| Crystal | Space group | Case | Method | Remark | Result |
|---|---|---|---|---|---|
| S diffusion along the Σ3 (112)[1-10] symmetric tilt grain boundary in fcc Ir | - | - | DFT (PBEsol) | the same calculation in r2SCAN missed its lab check | segregation energy relative to the most stable site in bulk Ir (negative = favourable) -1.12 eV |
| amorphous In-Ga-Zn oxide (In:Ga:Zn = 1:4:1) | - | O atom (bonded to 3 Ga at 1.82 to 1.93 Å), defect-free, quenched sample 8 | LAK on r²SCAN geometries | such values missed their lab check; a learned potential made the glass | ¹⁷O quadrupole coupling constant (C_Q) 4.53 MHz |
| the gas-phase ligand exchange W(CH3)6 + BH3 → WH(CH3)5 + BH2CH3 | - | - | PBE0-D3(BJ)//ωB97X-D3(BJ) | not checked against measurements | H(products) − H(reactants) at 298 K -67.2 kJ/mol |
| Mo3Si | Pm-3n | interstitial C, most stable site, C next to 1 Si and 1 Mo, C taken from diamond | DFT (r2SCAN) | not checked against measurements | solution energy without ZPE correction 3.60 eV |
| Br-doped 2H-MoTe<sub>2</sub> (P63/mmc) with 1% of Te sites substituted (2.6×10²⁰ cm⁻³) | - | layered bulk, q = 0 dopants in a periodic supercell, cell fixed at the host r2SCAN+rVV10 lattice, dopant site m, spin-orbit coupling not included | TASK on r²SCAN+rVV10 geometries | not checked against measurements; another form is close in energy, and other methods may prefer it | CBM weight on Br 0.4 %; conduction band edge spin splitting (minority minus majority) 0.004 eV |
| cubic TiN | #225 | P trapped at a vacancy of N, P coordinated by 6 Ti, vacancy formation energy included, P from PH<sub>3</sub> releasing H<sub>2</sub>, removed N referenced to elemental N | r²SCAN+rVV10 on rescaled r²SCAN geometries | not checked against measurements | solution energy without ZPE correction 4.50 eV; solution energy E<sub>sol</sub> with r²SCAN ZPE 4.35 eV |
| fluorinated wurtzite ZnO(10-10) slab, 11.9 F per nm² | - | surface Zn atom (bonded to 3 F and O, and to Cl of the adsorbate; 1.3 Å below the adsorbate-free surface's top heavy atom) beside intact adsorbed MoO2Cl2, adsorbed at an areal density of 0.75/nm² | PBEsol ΔSCF on r²SCAN+rVV10 geometries | its lab check passed, but had no case like this; the surface is metastable, as it has a lower form; partly dissociated, with a bond stretched by over 18%; at best metastable, as a reacted form is lower; a bond of the surface opens | Zn 2p3/2 BE shift from the substrate signal 0.28 eV |
| the aqueous cleavage of the Ge-F bond of Ge(OH)3-F by HF2⁻ | - | 3 further explicit waters, etchant at 1 mol/L, associative path | PBE0-D3(BJ)/SMD//B3LYP-D4 | this method missed its lab check | activation free energy at 25 °C (largest rise from the reactants or any earlier minimum) 24.0 kJ/mol; log10 k (Eyring, per bond, k in s⁻¹, 25 °C, 1 M etchant) 8.6 |
| InAlP<sub>2</sub> (P-4m2) doped with zinc to 6.8×10²⁰ cm⁻³ (6.25% of the indium sites) | - | ordered alloy supercell, periodic charge-neutral doping, pristine r2SCAN lattice constants | DFT (r2SCAN) | the same calculation in HSE06 missed its lab check | change in conductivity effective mass on including SOC (pristine host, rigid-band model, same hole density) 3 % |
| CH<sub>3</sub>CCH* → CH<sub>2</sub>CCH* + H* on the Mo/Si-terminated (110) surface of tetragonal MoSi<sub>2</sub> | - | - | RPBE//rev-vdW-DF2 | not checked against measurements | reaction energy with each species adsorbed separately 0.74 eV |
| vapor-phase oxidative addition (OA) step IrH(PF<sub>3</sub>)<sub>3</sub> + SiH<sub>2</sub>Cl<sub>2</sub> → IrH(SiH<sub>2</sub>Cl)Cl(PF<sub>3</sub>)<sub>3</sub> | - | - | PW6B95-D3(BJ)//ωB97X-D3(BJ) | the same calculation in ωB97M-V missed its lab check on transition metals' reaction enthalpies; the path may end in a higher isomer of the product | H(products) − H(reactants) at 298 K -61.7 kJ/mol |
| Ru diffusion along the fcc-Rh (001) Σ5 twist grain boundary | - | - | RPBE | the same calculation in r2SCAN missed its lab check | activation energy for diffusion along [-130] (including any defect formation energy) 1.90 eV |